First-principles data

short-circuited Pt(111)/wurtzite Al0.67Sc0.33N(0001)/Pt(111) capacitor, 8 cation planes thick, ordered alloy with zigzag chains of the rarer cation, fcc Pt strained to fit the film, abrupt single-domain model, with Ga in place of all the outermost cations at its top interface, polarized toward the top interface, at the interface that the polarization points toward
functional: r2SCAN+rVV10
remark: not checked against measurements
interfacial Ga–Pt contact density (Ga in the film, Pt in the electrode): 21.7 per nm²
shortest contact distance between film Ga and electrode Pt atoms: 2.50 Å
mean contact distance between the film's gallium and the electrode's platinum atoms: 2.77 Å